DFT results

Within BEEF-vdW on rev-vdW-DF2 geometries, an ordered monolayer of the alcohol C12H26O (R-OH → RO* + ½ H2, R = dodecyl) on bare Al(111) (4.84 molecules per nm², 1 per cell) (remark: not checked against measurements; a thicker slab binds a little more weakly) is found to have a reaction energy per molecule (from the uncoated surface and the gas, negative if favourable) of -1.53 eV. Within r2SCAN+rVV10, Au on Sb's site in orthorhombic Sb2Se3 (Pnma) (on the 4c site with 6 Se neighbours at a mean 2.95 Å) (remark: the spin is unsure) is found to have a unpaired electrons (charge +4) of 0.0, a unpaired electrons (charge 0) of 0.0, a unpaired electrons (charge -1) of 1, a unpaired electrons (charge -2) of 0.0 and a local moment on the Au atom (charge -1, in its PAW sphere) of 0.20 μB.